{"compound": "trigonal Sn2CaTe3", "space_group": "P-3m1", "system": "(11-20) face, film thickness 4.5 Å", "method": "HISS", "remark": "doubtful: it includes the strain energy of another functional's geometry", "surface energy γ [J/m^2]": 0.21}
{"compound": "tetragonal Pt3RhRu4", "space_group": "P4mm", "system": "(110) face, film thickness 5.7 Å", "method": "PET-OMAD-S (machine-learned potential)", "surface energy γ [J/m^2]": 2.79}
{"compound": "trigonal Y3Sb2Se", "space_group": "P-3m1", "system": "(11-20) face, film thickness 4.2 Å", "method": "DFT (r2SCAN)", "surface energy γ [J/m^2]": 0.93}
{"compound": "monoclinic Al5Ni3Pt2", "space_group": "P2/m", "system": "(110) face, film thickness 5.4 Å", "method": "hybrid DFT (HSE06)", "remark": "doubtful: it includes the strain energy of another functional's geometry", "surface energy γ [J/m^2]": 1.87}
{"compound": "ScHfAg", "space_group": "Pnma", "system": "(001) surface, 12.1 Å film", "method": "PET-OMAD-S (machine-learned potential)", "surface energy γ [J/m^2]": 2.03}
{"compound": "tetragonal Ga2Co2Y", "space_group": "P4/nmm", "system": "(100) face, film thickness 6.0 Å", "method": "DFT (PBEsol)", "surface energy γ [J/m^2]": 1.74}
{"compound": "ScAgZn2", "space_group": "F-43m", "system": "(110) surface, 11.3 Å film", "method": "DFT (r2SCAN)", "surface energy γ [J/m^2]": 1.27}
{"compound": "tetragonal InRh8", "space_group": "I4/mmm", "system": "(100) face, film thickness 8.1 Å", "method": "r²SCAN+rVV10", "remark": "doubtful: it includes the strain energy of another functional's geometry", "surface energy γ [J/m^2]": 2.75}
{"compound": "BaMgPdAl", "space_group": "R3m", "system": "(11-20) surface, 8.9 Å film", "method": "HSE12s", "remark": "doubtful: it includes the strain energy of another functional's geometry", "surface energy γ [J/m^2]": 0.71}
{"compound": "tetragonal InIr4Sc5", "space_group": "P4/mmm", "system": "(101) face, film thickness 9.2 Å", "method": "PET-OMAD-S (machine-learned potential)", "surface energy γ [J/m^2]": 2.09}
{"compound": "orthorhombic germanium disulphide", "space_group": "Fdd2", "system": "(010) face, film thickness 20.7 Å", "method": "hybrid DFT (HSE06)", "surface energy γ [J/m^2]": 0.25}
{"compound": "trigonal Ga2Zn2YSr", "space_group": "P-3m1", "system": "(11-20) face, film thickness 6.7 Å", "method": "MACE-MPA-0 (machine-learned potential)", "surface energy γ [J/m^2]": 0.99}
{"compound": "Mg4GaSn", "space_group": "P4/mmm", "system": "(101) surface, 11.4 Å film", "method": "SevenNet-l3i5 (machine-learned potential)", "surface energy γ [J/m^2]": 0.42}
{"compound": "monoclinic SnGeO4", "space_group": "C2/m", "system": "(001) face, film thickness 7.4 Å", "method": "DFT (PBEsol)", "surface energy γ [J/m^2]": 0.56}
{"compound": "Rb2NiSb2", "space_group": "Cmcm", "system": "(100) surface, 14.7 Å film", "method": "r²SCAN+rVV10", "surface energy γ [J/m^2]": 0.33}
{"compound": "Mg3Zn2Sn", "space_group": "P4/mmm", "system": "(110) surface, 7.0 Å film", "method": "PET-MAD-S 1.6 (machine-learned potential)", "surface energy γ [J/m^2]": 0.71}
{"compound": "hexagonal Rh3Y2Si", "space_group": "P63/mmc", "system": "(10-10) face, film thickness 9.5 Å", "method": "optB88-vdW", "remark": "doubtful: it includes the strain energy of another functional's geometry", "surface energy γ [J/m^2]": 1.85}
{"compound": "InGaP2", "space_group": "Cm", "system": "(010) surface, 8.0 Å film", "method": "HISS", "remark": "doubtful: it includes the strain energy of another functional's geometry", "surface energy γ [J/m^2]": 0.81}
{"compound": "TiVO4", "space_group": "C2/m", "system": "(001) surface, 6.2 Å film", "method": "DFT (PBEsol)", "surface energy γ [J/m^2]": 0.66}
{"compound": "SrCrO4", "space_group": "I41/a", "system": "(001) surface, 9.2 Å film", "method": "MS1", "remark": "doubtful: it includes the strain energy of another functional's geometry", "surface energy γ [J/m^2]": 0.37}
{"compound": "orthorhombic sodium acid fluoride", "space_group": "Pnnm", "system": "(001) face, film thickness 10.3 Å", "method": "BLYP", "remark": "doubtful: it includes the strain energy of another functional's geometry", "surface energy γ [J/m^2]": 0.25}
{"compound": "monoclinic SnRuSe", "space_group": "P21/c", "system": "(100) face, film thickness 11.8 Å", "method": "hybrid DFT (HSE06)", "remark": "doubtful: it includes the strain energy of another functional's geometry", "surface energy γ [J/m^2]": 0.66}
{"compound": "tetragonal NiPd4", "space_group": "I4/mmm", "system": "(001) face, film thickness 9.3 Å", "method": "DFT (r2SCAN)", "surface energy γ [J/m^2]": 1.69}
{"compound": "tetragonal YLiS2", "space_group": "I41/amd", "system": "(110) face, film thickness 9.5 Å", "method": "WC", "remark": "doubtful: it includes the strain energy of another functional's geometry", "surface energy γ [J/m^2]": 1.05}
{"compound": "tetragonal FeTaZr2", "space_group": "P4mm", "system": "(110) face, film thickness 10.9 Å", "method": "PET-OMat-S (machine-learned potential)", "surface energy γ [J/m^2]": 1.56}
{"compound": "monoclinic PtCaGe", "space_group": "P21/c", "system": "(001) face, film thickness 10.5 Å", "method": "DFT (r2SCAN)", "surface energy γ [J/m^2]": 1.37}
{"compound": "rhombohedral AlBN2", "space_group": "R3m", "system": "(11-20) face, film thickness 4.3 Å", "method": "PET-OMAD-S (machine-learned potential)", "surface energy γ [J/m^2]": 1.68}
{"compound": "trigonal AgCo", "space_group": "P-3m1", "system": "(10-10) face, film thickness 4.7 Å", "method": "hybrid DFT (HSE06)", "remark": "doubtful: it includes the strain energy of another functional's geometry", "surface energy γ [J/m^2]": 1.03}
{"compound": "triclinic KGeTe3", "space_group": "P-1", "system": "(001) face, film thickness 6.5 Å", "method": "DFT (PBEsol)", "surface energy γ [J/m^2]": 0.22}
{"compound": "tetragonal InAg2BaSe4", "space_group": "I-42m", "system": "(100) face, film thickness 10.8 Å", "method": "DFT (r2SCAN)", "surface energy γ [J/m^2]": 0.39}
{"compound": "tetragonal TiCu2Li2S4", "space_group": "I-42m", "system": "(001) face, film thickness 22.5 Å", "method": "DFT (r2SCAN)", "surface energy γ [J/m^2]": 0.44}
{"compound": "CdPbO3", "space_group": "R-3", "system": "(10-11) surface, 9.3 Å film", "method": "DFT (PBEsol)", "surface energy γ [J/m^2]": 1.10}